{"formula": "gaseous chlorotrimethylsilane (SiMe3Cl)", "case": "C atom (bonded to 3 H and Si; one of 3 alike), isolated molecule", "xc": "all-electron r²SCAN ΔSCF on r²SCAN+rVV10 geometries", "ΔE_B(C 1s) relative to C bound to 4 H in CH4(g) [eV]": -0.70}
{"formula": "near-interface Zn_Al in an a-Al2O3/a-InGaZn4O7 stack", "case": "1.9 Å into the amorphous Al2O3 from interface 2, at a site bonded to 5 O", "xc": "HISS", "remark": "one site in one model; shallow levels aren't counted", "stable charge state at the a-InGaZn4O7 VBM [e]": 1, "equilibrium defect charge in the n-type limit, E_F = E_C of amorphous InGaZn4O7 [e]": -1}
{"formula": "Si-Br hydrolysis of Si(SiH3)3-Br by H2O (halogen-etched Si cluster model, aqueous)", "case": "1 further explicit water, in pure water, associative path", "xc": "DLPNO-CCSD(T)/CBS//B3LYP-D4 plus ωB97M-V/SMD solvation", "remark": "this method missed its lab check; no saddle was found, so a constrained structure stands in for it", "free energy of the second transition state (Si–Br bond breaking and hydrogen transfer) with respect to the isolated reactants at 25 °C [kJ mol⁻¹]": 82.3}
{"formula": "P-4m2 InAlP2 doped with 3.4×10^20 cm^-3 Se on P sites (1.56% substitution)", "case": "ordered alloy, periodic array of neutral dopants, at the undoped r2SCAN lattice, no spin-orbit coupling", "xc": "r2SCAN", "remark": "the same calculation in HSE06 missed its lab check; the sampled k-points may miss some valleys", "conductivity effective mass of the undoped host with an equal electron concentration in jellium [m0]": 0.427, "bare free-carrier plasmon energy of the impurity-free host with the same number of added electrons in jellium [eV]": 1.05}